Relaxed structures from a DFT study of the reaction O-Sc(C5H5)2* + H2O → O-Sc(C5H5)(OH)* + CpH (co-reactant's ligand exchange; following O-H* + ScCp3 → O-Sc(C5H5)2* + CpH; the grafted Sc is bonded to one O and one OH of the surface) on α-cristobalite SiO2(101) with 4.9 single silanols per nm²

They can include metastable forms, forms that only their symmetry keeps from distorting, and reference structures, such as a clean host or a free molecule. Many lattices were held, and may come from another functional. Learned potentials proposed many of the starting structures, and made any amorphous part.

A slab (5 C, 21 H, 65 O, 1 Sc and 32 Si atoms), relaxed in r2SCAN+rVV10 with the first 40 atoms held:
124
Lattice="12.8567 0 0 -2.0524 12.6918 0 0 0 25" pbc="T T F"
H 7.08 2.814 6
H 3.353 5.987 6
H -0.375 9.16 6
H 8.755 12.333 6
H 1.73 0.184 6.474
H 10.859 3.357 6.474
H 7.132 6.53 6.474
H 3.405 9.703 6.474
O 5.86 1.102 7.332
O 2.133 4.275 7.332
O 11.262 7.448 7.332
O 7.535 10.621 7.332
Si 6.589 2.542 7.355
Si 2.862 5.715 7.355
Si -0.866 8.888 7.355
Si 8.264 12.061 7.355
Si 2.254 0.294 7.843
O 9.266 0.518 7.774
Si 11.383 3.467 7.843
O 5.539 3.691 7.774
Si 7.656 6.64 7.843
O 1.812 6.864 7.774
Si 3.929 9.813 7.843
O 10.942 10.037 7.774
O 0 2.816 7.898
O 9.129 5.989 7.898
O 5.402 9.162 7.898
O 1.675 12.335 7.898
Si 5.232 0.017 8.345
O 2.383 1.84 8.29
Si 1.505 3.19 8.345
O 11.512 5.013 8.29
Si 10.634 6.363 8.345
O 7.785 8.186 8.29
Si 6.907 9.536 8.345
O 4.058 11.358 8.29
O 7.806 2.577 8.414
O 4.078 5.75 8.414
O 0.351 8.923 8.414
O 9.48 12.096 8.414
Si 9.108 1.721 8.85
Si 10.769 11.239 8.849
O 10.41 2.678 8.864
Si 5.377 4.886 8.851
O 6.677 5.847 8.868
Si 1.655 8.073 8.864
O 2.961 9.018 8.867
O -0.77 12.179 8.871
O 5.293 0.631 9.834
O 1.555 3.83 9.821
O 10.684 6.999 9.825
O 6.889 10.161 9.836
O 8.936 1.154 10.348
O 5.173 4.258 10.326
O 10.45 10.688 10.334
O 1.492 7.59 10.412
O 0.165 2.047 11.171
Si 0.896 3.491 11.247
O 9.182 5.325 11.185
O 1.897 11.545 11.213
Si 4.664 0.319 11.284
Si 10.002 6.717 11.254
Si 6.291 9.943 11.32
O 5.529 8.507 11.357
O 3.566 1.469 11.601
O -0.185 4.642 11.588
O 9.001 7.926 11.607
O 5.287 11.134 11.717
O -0.331 10.226 11.806
Si 11.035 10.83 11.832
Si 9.426 1.381 11.875
Si 5.65 4.439 11.863
Si 1.901 7.672 11.977
O 10.896 0.756 12.109
O 7.143 3.873 12.094
O 9.569 2.951 12.242
O 5.719 6.008 12.219
Si 8.679 4.291 12.337
O 3.41 7.191 12.26
Si 1.123 10.677 12.338
O -1.678 12.364 12.315
O 5.785 0.382 12.434
Si 12.448 1.083 12.351
O 2.054 3.512 12.373
O 11.166 6.673 12.384
Si 4.996 7.427 12.442
O 7.516 9.966 12.378
O 1.823 9.184 12.62
Si 3.356 2.61 12.735
Si -0.4 5.76 12.735
O 8.376 0.648 12.832
O 4.63 3.609 12.808
O 0.898 6.726 12.822
Si 8.782 9.049 12.754
O 10.101 9.987 12.853
Si 5.096 12.286 12.868
O -0.165 1.84 13.78
O 8.877 5.014 13.789
O 1.191 11.349 13.783
O 5.328 7.942 13.954
H 0.744 1.793 14.115
O 2.996 1.88 14.145
H 3.262 0.949 14.214
H -0.491 4.094 14.216
H 9.758 4.914 14.179
O -0.733 5.03 14.15
H 6.267 8.066 14.172
O 8.397 8.313 14.157
H 8.737 7.419 14.294
H -1.008 8.277 14.366
O 5.04 11.727 14.355
H 4.447 10.983 14.645
H 4.247 9.019 15.004
Sc 1.686 9.792 14.95
C -0.448 8.577 15.243
O 3.577 9.703 15.162
H 0.902 6.836 15.617
H -1.278 10.597 15.656
C 0.565 7.824 15.899
C -0.598 9.8 15.927
C 1.04 8.588 16.986
C 0.337 9.821 16.991
H 1.825 8.301 17.671
H 0.48 10.629 17.697
